With ωB97M-V//r²SCAN+rVV10, we obtain for an inhibitor layer of imidazole (bound by imidazole + OH* → C3H3N2* + H2O) on a-HfO2 with a surface OH coverage of 6.7 per nm² (1.19 nm² surface unit cell) (remark: r2SCAN+rVV10 missed its lab check on layers' densities and losses; one patch of a glass that a learned potential made; the full layer is unfavourable at 200 °C and 100 Pa) a reaction energy per added molecule from 2.5 to 3.3 per nm² of 0.38 eV and a reaction energy per added molecule from 3.3 to 4.2 per nm² of 0.83 eV.
With BEEF-vdW on rev-vdW-DF2 geometries, we obtain for an ordered monolayer of the silanetriol C4H12O3Si (O-H* + R-Si(OH)3 → O-Si(OH)2R* + H2O, R = butyl) on α-cristobalite SiO2(101) surface with 4.9 single silanol groups per nm² (remark: not checked against measurements; the silanes aren't cross-linked; a small difference, which magnifies errors) a reaction energy per additional molecule as coverage goes from 2.45 to 4.90 nm⁻² (negative if favourable) of -0.6 eV.
Calculations on an inhibitor layer of methoxytrimethylsilane (bound by SiMe3(OMe) → SiC4H11O* + ½ H2) on pristine Mo(110) (1.54 nm² surface unit cell) with RPBE//r²SCAN+rVV10 (remark: r2SCAN+rVV10 missed its lab check on layers' densities and losses) yield a reaction energy per added molecule from 0 to 0.7 per nm² of 0.14 eV, a reaction energy per added molecule from 0.7 to 1.3 per nm² of 0.54 eV, a reaction energy per added molecule from 1.3 to 2 per nm² of 0.23 eV and a reaction energy per added molecule from 2 to 2.6 per nm² of 0.74 eV.
Calculations on an inhibitor layer of ethanol (bound by EtOH → C2H5O* + ½ H2) on clean TiN(100) surface (1.78 nm² surface unit cell) with r²SCAN+rVV10 (remark: this method missed its lab check on layers' densities and losses) yield a reaction energy per added molecule from 0 to 0.6 per nm² of -1.43 eV, a reaction energy per added molecule from 0.6 to 1.1 per nm² of -1.52 eV, a reaction energy per added molecule from 1.1 to 2.2 per nm² of -1.56 eV, a reaction energy per added molecule from 2.2 to 2.8 per nm² of -1.54 eV, a reaction energy per added molecule from 2.8 to 3.9 per nm² of -1.63 eV and a reaction energy per added molecule from 3.9 to 4.5 per nm² of -1.61 eV.
Calculations on an inhibitor layer of 1,2,4-triazole (bound by triazole + OH* → C2H2N3* + H2O) on a-Al2O3 with a surface OH coverage of 7.2 per nm² (1.11 nm² surface unit cell) with optB88-vdW//r²SCAN+rVV10 (remark: r2SCAN+rVV10 missed its lab check on layers' densities and losses; one patch of a glass that a learned potential made; sensitive to the site; some protons have moved; the slab has a lower form) yield a reaction energy per added molecule from 0 to 0.9 per nm² of -0.60 eV and a reaction energy per added molecule from 0.9 to 1.8 per nm² of -0.55 eV.
Calculations on an inhibitor layer of (dimethylamino)trimethylsilane (bound by SiMe3(NMe2) → SiC5H14N* + ½ H2) on pristine Cu(111) (1.48 nm² surface unit cell) with rev-vdW-DF2//r²SCAN+rVV10 (remark: r2SCAN+rVV10 missed its lab check on layers' densities and losses; this layer may not form) yield a reaction energy per added molecule from 0 to 0.7 per nm² of 0.21 eV, a reaction energy per added molecule from 0.7 to 1.3 per nm² of 0.31 eV and a reaction energy per added molecule from 1.3 to 2 per nm² of 0.23 eV.
Calculations on an inhibitor layer of 1,3-dimethylimidazol-2-ylidene (bound by IMe → C5H7N2* + ½ H2) on pristine Ru(0001) (1.57 nm² surface unit cell) with RPBE//r²SCAN+rVV10 (remark: r2SCAN+rVV10 missed its lab check on layers' densities and losses; its electronic state is in doubt) yield a reaction energy per added molecule from 3.8 to 4.4 per nm² of 3.35 eV.
With r²SCAN+rVV10, we obtain for an inhibitor layer of imidazole (bound by imidazole → C3H3N2* + H*, opening a bond of the surface) on amorphous Si3N4 surface with 4.3 NH2 nm⁻² and 4.3 NH nm⁻² (1.16 nm² surface unit cell) (remark: this method missed its lab check on layers' densities and losses; one patch of a glass that a learned potential made; sensitive to the site; the slab has a lower form; this layer may not form) a reaction energy per added molecule from 0 to 0.9 per nm² of -1.41 eV.
With rev-vdW-DF2, we obtain for an ordered monolayer of the alkyne C20H38 (R-C≡CH → RCC* + ½ H2, R = octadecyl) on bare W(110) (remark: not checked against measurements; a small difference, which magnifies errors) a reaction energy per additional molecule as coverage goes from 3.54 to 4.04 nm⁻² (negative if favourable) of -3.4 eV and a reaction energy per additional molecule as coverage goes from 4.04 to 4.72 nm⁻² (negative if favourable) of -5.8 eV.
With r²SCAN+rVV10 on rev-vdW-DF2 geometries, we obtain for an ordered monolayer of the carboxylic acid C5H10O2 (R-COOH → RCOO* + ½ H2, R = butyl) on clean silver (111) surface (remark: not checked against measurements; a small difference, which magnifies errors) a reaction energy per additional molecule as coverage goes from 3.97 to 4.63 nm⁻² (negative if favourable) of -0.3 eV and a reaction energy per additional molecule as coverage goes from 4.63 to 5.56 nm⁻² (negative if favourable) of -1.2 eV.